Calculated properties

formula	case	theory	remark	result
chlorinated monoclinic HfO2(-111) bearing Cl at 2.3 terminal and 6.9 bridging sites per nm²	surface Hf atom (bonded to 4 O and 3 Cl, and to F of the adsorbate; 2.0 Å below the adsorbate-free surface's top heavy atom) beside reacted HF (split into F (on Hf) and H (on Cl)), coverage 0.76 per nm²	PBEsol ΔSCF on r2SCAN+rVV10 geometries	its lab check passed, but had no case like this; its calibration, in a metal, may not carry over; other products may be lower; less sure for a transition metal in a compound	EB(Hf 4f7/2) (adsorbate-free surface E_vac = 0, calibrated to one experimental line) 23.00 eV
bare Ru(0001) surface	Hf atom (bonded to 4 O, and to Ru of the surface) of intact adsorbed Hf(OiPr)4, coverage 0.63 per nm²	RPBE ΔSCF on r2SCAN+rVV10 geometries	its lab check passed, but had no case like this; its calibration, in a metal, may not carry over; less sure for a transition metal in a compound	Hf 4f7/2 binding energy (referenced to the Fermi level, calibrated to one measured line) 15.02 eV
hydroxylated bixbyite In2O3(111) substrate with 3.4 × 10¹⁴ bridging OH groups/cm²	Hf atom (in C8H25HfN4; bonded to 4 N, and to 2 O of the surface) of reacted Hf(NMe2)4 (turned into C8H25HfN4 (with H from the slab, on In and O)), coverage 0.56 per nm²	PBEsol ΔSCF on r2SCAN+rVV10 geometries	its lab check passed, but had no case like this; its calibration, in a metal, may not carry over; other products may be lower; less sure for a transition metal in a compound	EB(Hf 4f7/2) (adsorbate-free surface E_vac = 0, calibrated to one experimental line) 19.72 eV